C6H10N4O (P-1) / r2SCAN+rVV10 / electron density-of-states effective mass 9.2 m0 / NC (300 K) 7e+20 cm⁻³ / gap to the next-higher conduction band 0.00 eV / effective hole mass 7.3 m0 / m*_DOS,h 8.0 m0 / VB effective density of states at 300 K 5.6e+20 cm⁻³
Na2LiBr3 (Immm) / r2SCAN+rVV10 / electron density-of-states effective mass 0.34 m0 / NC (300 K) 4.9e+18 cm⁻³ / gap to the next-higher conduction band 2.28 eV / effective hole mass 2.1 m0 / m*_DOS,h 4.3 m0 / VB effective density of states at 300 K 2.3e+20 cm⁻³
Cu2Pt(NH3)2(CN)6 (P-3m1) / r2SCAN+rVV10 / electron density-of-states effective mass 10 m0 / NC (300 K) 8.4e+20 cm⁻³ / gap to the next-higher conduction band 0.00 eV / effective hole mass 8.3 m0 / m*_DOS,h 18 m0 / VB effective density of states at 300 K 1.8e+21 cm⁻³
Fe2PdBr8 (C2/m) / r2SCAN+U+rVV10 / electron density-of-states effective mass 16 m0 / NC (300 K) 1.6e+21 cm⁻³ / CB1–CB2 separation within the CBM spin channel 0.07 eV / effective hole mass 15 m0 / m*_DOS,h 13 m0 / VB effective density of states at 300 K 1.2e+21 cm⁻³
clinohedrite (CaZnSiO4·H2O) / r2SCAN meta-GGA / electron density-of-states effective mass 0.49 m0 / NC (300 K) 8.7e+18 cm⁻³ / gap to the next-higher conduction band 2.70 eV / effective hole mass 8.7 m0 / m*_DOS,h 8.4 m0 / VB effective density of states at 300 K 6.1e+20 cm⁻³
La3SiN4F (Pnma) / r2SCAN meta-GGA / electron density-of-states effective mass 1.6 m0 / NC (300 K) 5e+19 cm⁻³ / gap to the next-higher conduction band 0.17 eV / effective hole mass 1.7 m0 / m*_DOS,h 4.8 m0 / VB effective density of states at 300 K 2.6e+20 cm⁻³
Ba13Sn8Si6P22 (I-42m) / r2SCAN+rVV10 / electron density-of-states effective mass 0.81 m0 / NC (300 K) 1.8e+19 cm⁻³ / gap to the next-higher conduction band 0.23 eV / effective hole mass 2.4 m0 / m*_DOS,h 3.6 m0 / VB effective density of states at 300 K 1.7e+20 cm⁻³
FeGeF6 (P-1) / r2SCAN+U / electron density-of-states effective mass 0.60 m0 / NC (300 K) 1.2e+19 cm⁻³ / CB1–CB2 separation within the CBM spin channel 0.61 eV / m*_DOS,h 25 m0 / VB effective density of states at 300 K 3.1e+21 cm⁻³ / energy offset ΔE to the next same-spin valence band 1.98 eV
Sr2CuInO3S (P4/nmm) / r2SCAN meta-GGA / electron density-of-states effective mass 0.27 m0 / NC (300 K) 3.5e+18 cm⁻³ / gap to the next-higher conduction band 0.82 eV / effective hole mass 1.4 m0 / m*_DOS,h 3.5 m0 / VB effective density of states at 300 K 1.7e+20 cm⁻³
Sr2AuP (P21/m) / r2SCAN+rVV10 / electron density-of-states effective mass 0.91 m0 / NC (300 K) 2.2e+19 cm⁻³ / gap to the next-higher conduction band 0.33 eV / effective hole mass 0.90 m0 / m*_DOS,h 1.4 m0 / VB effective density of states at 300 K 4.4e+19 cm⁻³
MoO2 (R3m) / r2SCAN+U+rVV10 / electron density-of-states effective mass 3.6 m0 / NC (300 K) 1.7e+20 cm⁻³ / gap to the next-higher conduction band 3.12 eV / effective hole mass 0.56 m0 / m*_DOS,h 0.65 m0 / VB effective density of states at 300 K 1.3e+19 cm⁻³
NaNi4(PO4)3 (Pnnm) / r2SCAN+U / electron density-of-states effective mass 4.9 m0 / NC (300 K) 2.7e+20 cm⁻³ / CB1–CB2 separation within the CBM spin channel 0.00 eV / energy offset to the CBM of the other spin channel 0.37 eV / effective hole mass 2.6 m0 / m*_DOS,h 3.6 m0